Computed values

polar orthorhombic (Pca21) Hf0.5Zr0.5O2 with Sn on 6.25% of the cation sites, (001) film at +2% biaxial strain, one quasi-random Hf15Zr15Sn2O64 cell, uniform polarization reversal with the polar and spacer layers swapping roles
functional: r2SCAN+rVV10
remark: not checked against measurements
end-point energy difference of the switching path (final minus initial) at fixed dopant arrangement: 0.0 meV per formula unit
½ΔP on switching, c-axis component: 42.3 μC/cm²

polar orthorhombic (Pca21) Hf0.5Zr0.5O2 with Zn on 6.25% of the cation sites and W on 6.25% of the cation sites, stress-free, one quasi-random Hf14Zr14Zn2W2O64 cell, uniform polarization reversal with the polar and spacer layers swapping roles
functional: r2SCAN+rVV10
remark: not checked against measurements
end-point energy difference of the switching path (final minus initial) at fixed dopant arrangement: 6.8 meV per formula unit
½ΔP on switching, c-axis component: 53.1 μC/cm²

wurtzite Zn0.67Mg0.33O with Ca on 16.7% of the cation sites, stress-free, one quasi-random Zn24Mg16Ca8O48 cell, uniform polarization reversal through the layered hexagonal structure
functional: r²SCAN
remark: not checked against measurements
end-point energy difference of the switching path (final minus initial) at fixed dopant arrangement: -3.7 meV per formula unit
½ΔP on switching, c-axis component: 71.1 μC/cm²